formula, system, method, net magnetization [μB/atom]
FeI2, freestanding sheet, DFT (PBE), 1.3